Within mBEEF, ordered ZnSn0.5Si0.5N2 (space group I-4) is found to have a computed smallest direct gap of 1.897 eV.
Within HSE06, Hf2 Nb1 Se2 Te4 (space group P3m1) (remark: doubtful: it includes the strain energy of another functional's geometry) is found to have an energy of formation of -0.99 eV per atom.
Ba2NBr (space group R-3m) was studied in PET-OMat-S+D3(BJ) (machine-learned potential), where its volume equals 29.2 Å³ per atom.
AgSnGaF6 (space group P3) was studied in HSE06+BSE, where its binding energy of the lowest direct exciton equals 2.407 eV, its energy of the lowest bright exciton equals 4.483 eV and its refractive index at 589 nm with excitons equals 1.858.
Within PBEsol, LaYSb (space group P4/nmm) is found to have a volume of 30.0 Å³ per atom.
Within rSCAN, Al3BN2P2 (space group Cm) is found to have a computed smallest direct gap of 0.760 eV.
Ag8 Au1 Cu3 (space group C2/m) was studied in r2SCAN, where its computed band gap equals 0.00 eV.
Within HSE06, TaNbV2C3 (space group R3m) is found to have an energy of formation of -0.58 eV per atom.
Within r2SCAN-L, SnPtS3Te (space group P3m1) (remark: doubtful: it includes the strain energy of another functional's geometry) is found to have an energy of formation of -0.28 eV per atom.
Within r2SCAN, B1 Ga2 In1 Sb4 (space group Pm) (+1% (001) biaxial strain) is found to have an energy relative to the unstrained cell of 2.007 meV/atom and a mean in-plane stress, positive in tension of 1.140 GPa.
Within HSE06, Al1 H2 Li1 (space group Cmcm) is found to have a density of 1.117 g/cm³, a mean distance to the nearest neighbour of 1.739 Å, a lattice constant a of 4.624 Å, a lattice constant b of 10.56 Å, a lattice constant c of 4.376 Å and a mean distance from the Li site to its 6 nearest neighbours of 2.297 Å.
Within PET-MAD-S 1.6 (machine-learned potential), Ba1 S1 (space group R3m) is found to have a mean lattice thermal conductivity at 300 K of 3.547 W/(m K), a lattice thermal conductivity across the c axis at 300 K of 3.563 W/(m K), a lattice thermal conductivity along the c axis at 300 K of 3.516 W/(m K) and a mean lattice thermal conductivity at 300 K with a single isotope of each element of 3.559 W/(m K).
Within r2SCAN, I3 K2 Na1 (space group Immm) is found to have a hole mass (harmonic mean over directions) of 1.052 m_e.
TiMo2Nb3C3 (space group R3) was studied in PBEsol, where its density of states within about 0.2 eV of the Fermi level equals 0.459 states/eV per atom, its shear modulus (Hill average) equals 114.3 GPa, its Young's modulus (Hill average) equals 295.6 GPa, its elastic constant C11 equals 449.9 GPa, its elastic constant C12 equals 129.8 GPa and its elastic constant C13 equals 136.6 GPa.
Within PBEsol on HSE06 bands + spin-orbit coupling, Au1 Ba2 P1 (space group Fm-3m) is found to have an electron mobility at 300 K (mean over directions) of 383.8 cm²/(V s) and a hole mobility at 300 K (mean over directions) of 96.51 cm²/(V s).
Ag1 In3 La1 (space group I4mm) was studied in PBEsol (remark: without LO-TO splitting), where its top optical phonon equals 199 cm⁻¹.